The vacancy-oxygen pair (v_Si–O_i) in 4H-SiC in P6_3mc (4H polytype, charge -1, spin 1/2, on the hexagonal site of Si, about Cs symmetry, nucleus: Si with 4 C at 1.87 to 1.90 Å, 4.56 Å from the atom with the most spin, mean of 2 alike) was studied in DFT-HSE06 (remark: the isotropic part lacks core polarization), where its weakest principal silicon-29 hyperfine coupling equals -9.57 MHz, its ²⁹Si principal hyperfine coupling constant (intermediate in magnitude) equals -9.69 MHz and its ²⁹Si principal hyperfine coupling constant of largest magnitude equals -13.5 MHz.

A vacancy of Si in β-Si3N4 in P63/m (charge -1, spin 1/2, about C1 symmetry, nucleus: Si with 4 N at 1.69 to 1.75 Å, 1.69 Å from the atom with the most spin) was studied in DFT-HSE06 (remark: the isotropic part lacks core polarization), where its weakest principal silicon-29 hyperfine coupling equals 24.6 MHz, its ²⁹Si principal hyperfine coupling constant (intermediate in magnitude) equals 28.5 MHz and its ²⁹Si principal hyperfine coupling constant of largest magnitude equals 30.1 MHz.

Within DFT-HSE06, Al on Si's site next to a vacancy of Si in diamond cubic Si in Fd-3m (charge -1, spin 1, about D3d symmetry, nucleus: Si with 4 Si at 2.36 to 2.39 Å, 4.0 Å from the atom with the most spin, mean of 6 alike) (remark: the ground state is unsure; the isotropic part lacks core polarization) is found to have a weakest principal silicon-29 hyperfine coupling of -2.45 MHz, a ²⁹Si principal hyperfine coupling constant (intermediate in magnitude) of -2.51 MHz and a ²⁹Si principal hyperfine coupling constant of largest magnitude of -5.16 MHz.